Task: estimate the r²SCAN result for stannite-type Cu2ZnGeSe4 (-3.6% strain along [100], no Poisson relaxation).
Answer: mean distance to the nearest neighbour 2.376 Å, shortest distance from Se to its first shell of neighbours 2.363 Å and longest distance from Se to its first shell of neighbours 2.442 Å

Q: What does r²SCAN give for Ba2LaSbO6 [C2/m] (with the lattice vectors of Ba2LaBiO6)?
A: The mean distance to the nearest neighbour is 2.229 Å and the mean distance from the Sb site to its 6 nearest neighbours is 2.025 Å.

Q: What does r²SCAN give for Ga2C [P-3m1] (on the lattice of Al2C)?
A: The mean distance to the nearest neighbour is 2.096 Å and the mean distance from the Ga site to its 3 nearest neighbours is 2.096 Å.

Q: What does r²SCAN give for Cu4SnSb [P4/mmm] (on the lattice of Ag4SnSb)?
A: The mean distance to the nearest neighbour is 2.790 Å and the mean distance from the Cu site to its 10 nearest neighbours is 3.003 Å.

Task: estimate the HSE result for InBr [Cmcm] (with the lattice vectors of InI).
Answer: mean distance to the nearest neighbour 2.939 Å and mean distance from the Br site to its 5 nearest neighbours 3.367 Å

Q: What does r²SCAN give for GaAlPAs [R3m] (-3% strain along [0001], no Poisson relaxation)?
A: The mean distance to the nearest neighbour is 2.359 Å, the shortest distance from As to its first shell of neighbours is 2.406 Å and the longest distance from As to its first shell of neighbours is 2.410 Å.

Task: estimate the r²SCAN result for base-centered orthorhombic (BCO) NiTi (-1.5% (001) biaxial strain, out-of-plane dimension fixed).
Answer: mean distance to the nearest neighbour 2.506 Å, shortest distance from Ni to its first shell of neighbours 2.506 Å and longest distance from Ni to its first shell of neighbours 2.854 Å

Task: estimate the r2SCAN+rVV10 result for CdPb2I6 [C2/m] (on the lattice of MgPb2I6).
Answer: mean distance to the nearest neighbour 3.104 Å and mean distance from the Cd site to its 6 nearest neighbours 3.027 Å

Q: What does r²SCAN give for Al2NP [Pmn21] (+2% (001) biaxial strain, out-of-plane dimension fixed)?
A: The mean distance to the nearest neighbour is 2.040 Å, the shortest distance from N to its first shell of neighbours is 1.938 Å and the longest distance from N to its first shell of neighbours is 2.058 Å.

Q: What does r²SCAN give for Mg3Au2Cu [Cmmm] (with the lattice vectors of Mg3Ir2Cu)?
A: The mean distance to the nearest neighbour is 2.650 Å and the mean distance from the Au site to its 14 nearest neighbours is 2.864 Å.

Task: estimate the HSE result for Li2SrPbAs2 [P-3m1] (on the lattice of Li2SrPbSb2).
Answer: mean distance to the nearest neighbour 2.995 Å and mean distance from the As site to its 10 nearest neighbours 3.219 Å

Q: What does r²SCAN give for TiIrCoIn [F-43m] (with the lattice vectors of ScIrCoIn)?
A: The mean distance to the nearest neighbour is 2.733 Å and the mean distance from the Ti site to its 8 nearest neighbours is 2.733 Å.